First-principles data

Q: What does r2SCAN give for Ti2NbN3 (space group I4/mmm)?
A: The density of states within about 0.2 eV of the Fermi level is 0.410 states/eV per atom.

Task: estimate the r2SCAN result for the (010) surface of ZrTi2N3 (space group Immm) (6.6 Å film).
Answer: density of states within about 0.2 eV of the Fermi level 0.411 states/eV per atom

Task: estimate the WC result for the (110) face of B1 YSb (film 13.0 angstroms in thickness).
Answer: density of states within about 0.2 eV of the Fermi level 0.260 states/eV per atom

Task: estimate the PBE result for the (001) face of MgCuAl2 (space group Cmcm) (film 10.6 angstroms in thickness).
Answer: density of states within about 0.2 eV of the Fermi level 0.407 states/eV per atom

Task: estimate the optB88-vdW result for an ultrathin sheet of 1T-Nb2CS2 (thickness 1 layer) (remark: doubtful: the k-mesh, or the interpolation on it, may be too coarse).
Answer: density of states within about 0.2 eV of the Fermi level 0.249 states/eV per atom

Task: estimate the PBEsol result for the (10-10) face of Y2CO (space group R-3m) (film 6.0 angstroms in thickness).
Answer: density of states within about 0.2 eV of the Fermi level 0.471 states/eV per atom

Q: What does PBE+rVV10L give for In (space group P6_3/mmc)?
A: The density of states within about 0.2 eV of the Fermi level is 0.451 states/eV per atom and the mean Fermi velocity is 10.58 10⁵ m/s.

Q: What does LDA give for Fe4Co (space group I4/mmm)?
A: The density of states within about 0.2 eV of the Fermi level is 0.975 states/eV per atom, the spin polarisation near the Fermi level is 11.12 % and the largest spin moment on one atom is 2.442 μB.

Task: estimate the PBEsol result for TaVRu2 (space group P4/mmm).
Answer: density of states within about 0.2 eV of the Fermi level 0.960 states/eV per atom and mean Fermi velocity 3.537 10⁵ m/s

Task: estimate the PBE result for RuPdGe2 (space group P2_1) (remark: doubtful).
Answer: density of states within about 0.2 eV of the Fermi level 0.170 states/eV per atom

Task: estimate the PBE+D3(BJ) result for the (111) surface of δ′-LiAl3 (space group Pm-3m) (16.3 Å film) (remark: doubtful).
Answer: density of states within about 0.2 eV of the Fermi level 0.419 states/eV per atom

Q: What does LDA give for L12 Fe3Pt?
A: The density of states within about 0.2 eV of the Fermi level is 1.289 states/eV per atom, the spin polarisation near the Fermi level is -34.53 % and the largest spin moment on one atom is 2.549 μB.
Experiment gives Fe3Pt (Pm-3m) an ordered moment of 2.7 μB (ordered fcc, for Fe).